Calculated properties

compound; space group; system; functional; remark; result
trigonal Al5 Si1; P31m; -; DFT (PBEsol); -; D(E) averaged from about 0.4 eV below to about 0.4 eV above E_F 0.439 states/eV per atom
NbSi4C5; I-4m2; neutral C vacancy (site 2 of 3), 50-atom cell; SCAN+rVV10; doubtful: the cells may differ in a second way, such as a distortion that only some of them made, so their differences needn't come from the stated change; D(E) averaged from about 0.4 eV below to about 0.4 eV above E_F 0.272 states/eV per atom
InSb-IV; Cmcm; -; HSE06 hybrid DFT; -; D(E) averaged from about 0.4 eV below to about 0.4 eV above E_F 0.292 states/eV per atom
Sr2Pt3Sn; R-3m; neutral Sr vacancy, 24-atom cell; DFT-LDA; -; D(E) averaged from about 0.4 eV below to about 0.4 eV above E_F 0.447 states/eV per atom
cubic titanium(III) fluoride; -; Hf_Ti center, 1 in 8; MS1; -; "D(E) averaged from about 0.4 eV below to about 0.4 eV above E_F 0.408 states/eV per atom; spin polarisation in the vicinity of the Fermi level 100 %; net spin magnetic moment per cell 8 μB; maximum local spin moment 1.139 μB"
rhombohedral Zn (zinc metal); R-3m; -; HSE06 hybrid DFT; -; D(E) averaged from about 0.4 eV below to about 0.4 eV above E_F 0.218 states/eV per atom
L12 Ni3Ge; Pm-3m; Be substituting for Ge, 1 in 8; r2SCAN meta-GGA; -; "D(E) averaged from about 0.4 eV below to about 0.4 eV above E_F 0.601 states/eV per atom; spin polarisation in the vicinity of the Fermi level -27.26 %; net spin magnetic moment per cell 3.305 μB; maximum local spin moment 0.205 μB"
tetragonal Au4 Ca2 Sn1 Zn3; P-4m2; V_Zn[0] center (8-fold site), 30-atom cell; DFT (PBEsol); -; D(E) averaged from about 0.4 eV below to about 0.4 eV above E_F 0.410 states/eV per atom
orthorhombic Ge2 Sn1; Pmm2; Fᵢ[0] center, 24-atom cell; DFT (PBEsol); -; D(E) averaged from about 0.4 eV below to about 0.4 eV above E_F 0.139 states/eV per atom
Cu2Ag4ZnO8; I4/mmm; -; DFT (PBEsol); -; D(E) averaged from about 0.4 eV below to about 0.4 eV above E_F 0.458 states/eV per atom
tetragonal Sc3 Sn2 Zr1; P-4m2; Nb_Zr center, 1 in 4; DFT (PBEsol); -; D(E) averaged from about 0.4 eV below to about 0.4 eV above E_F 0.843 states/eV per atom
trigonal Al2 C4 Nb5 Ti1; P3m1; Zr_Nb center (site 2 of 5), 1 in 20; SOGGA; -; D(E) averaged from about 0.4 eV below to about 0.4 eV above E_F 0.338 states/eV per atom
rhombohedral Ba₃Cr₂O₈ (barium chromate(V)); R-3m; Sr_Ba center (6-fold site), 1 in 6; DFT (PBEsol); doubtful: the cells may differ in a second way, such as a distortion that only some of them made, so their differences needn't come from the stated change; D(E) averaged from about 0.4 eV below to about 0.4 eV above E_F 0.399 states/eV per atom
tetragonal Ca2 Rh3 Ru1 Si4; P-4m2; -; MGGAC; -; D(E) averaged from about 0.4 eV below to about 0.4 eV above E_F 0.361 states/eV per atom
orthorhombic Mo1 Ta1 W2; Imm2; -; r²SCAN+SOC; -; D(E) averaged from about 0.4 eV below to about 0.4 eV above E_F 0.390 states/eV per atom
CaIr4Si2; P42/mnm; neutral Ir vacancy, 28-atom cell; OFR2; -; D(E) averaged from about 0.4 eV below to about 0.4 eV above E_F 0.613 states/eV per atom
hexagonal Au1 Pd2 Zn6; P-62m; -; HSE06 hybrid DFT; -; D(E) averaged from about 0.4 eV below to about 0.4 eV above E_F 0.247 states/eV per atom
delafossite PdCoO₂; -; Ca_Co center, 1 in 7; WC; doubtful; D(E) averaged from about 0.4 eV below to about 0.4 eV above E_F 0.523 states/eV per atom
B2 PdAl; Pm-3m; Mg substituting for Pd, 1 in 16; HSE06 hybrid DFT; -; D(E) averaged from about 0.4 eV below to about 0.4 eV above E_F 0.269 states/eV per atom
tetragonal pentamolybdenum trisilicide; -; vanadium-on-Mo substitution (6-fold site), 10% V; r²SCAN+rVV10; -; D(E) averaged from about 0.4 eV below to about 0.4 eV above E_F 0.570 states/eV per atom
MgNi2In; P4/mmm; -; optB88-vdW; -; D(E) averaged from about 0.4 eV below to about 0.4 eV above E_F 0.541 states/eV per atom
fluorite-type PtSn₂; Fm-3m; Ir_Pt center, 1 in 8; HISS; doubtful; D(E) averaged from about 0.4 eV below to about 0.4 eV above E_F 0.222 states/eV per atom
trigonal Mo3 Nb1 S2 Se6; P3m1; Moᵢ[0] center, 36-atom cell; HSE06 hybrid DFT; -; D(E) averaged from about 0.4 eV below to about 0.4 eV above E_F 0.156 states/eV per atom
cubic Co1 Hf1 In1 Ir1; F-43m; Fe_Co center, 1 in 8; r2SCAN meta-GGA; -; "D(E) averaged from about 0.4 eV below to about 0.4 eV above E_F 0.374 states/eV per atom; spin polarisation in the vicinity of the Fermi level 34.40 %; net spin magnetic moment per cell 7.796 μB; maximum local spin moment 1.411 μB"
tetragonal Mo5 Nb1 Ta2; I4/mmm; -; HSEsol; -; D(E) averaged from about 0.4 eV below to about 0.4 eV above E_F 0.448 states/eV per atom
rhombohedral Al1 As3 In4 Sb2; R3m; -; HSE06 hybrid DFT; -; D(E) averaged from about 0.4 eV below to about 0.4 eV above E_F 0.037 states/eV per atom
Fe3Al; Fm-3m; Ag substituting for Al, 25% Ag; DFT-LDA; -; "D(E) averaged from about 0.4 eV below to about 0.4 eV above E_F 1.013 states/eV per atom; spin polarisation in the vicinity of the Fermi level -32.88 %; net spin magnetic moment per cell 24.8 μB; maximum local spin moment 2.412 μB"
tetragonal La2 Pd5 Si2; P4/mmm; V_La[0] center (12-fold site), 36-atom cell; BEEF-vdW; -; D(E) averaged from about 0.4 eV below to about 0.4 eV above E_F 0.535 states/eV per atom
tetragonal Nb1 Sb1 Ti2; P4/mmm; -; HSE06 hybrid DFT; -; "D(E) averaged from about 0.4 eV below to about 0.4 eV above E_F 0.571 states/eV per atom; isotropic shear modulus μ (Hill approximation) 81.37 GPa; polycrystalline Young's modulus (Hill) 206.0 GPa; c11 234.4 GPa; c12 110.5 GPa; c13 81.49 GPa"
hexagonal Ca3 Mg4; P6₃/m; -; MS0; -; D(E) averaged from about 0.4 eV below to about 0.4 eV above E_F 0.721 states/eV per atom
tetragonal As1 Co1 Cu1; P4/nmm; -; HSE06 hybrid DFT; -; "D(E) averaged from about 0.4 eV below to about 0.4 eV above E_F 0.229 states/eV per atom; spin polarisation in the vicinity of the Fermi level 26.79 %; maximum local spin moment 1.833 μB"
monoclinic Cu1 Pt1 Ru2 Zn1; C2/c; -; r²SCAN-L; -; D(E) averaged from about 0.4 eV below to about 0.4 eV above E_F 1.081 states/eV per atom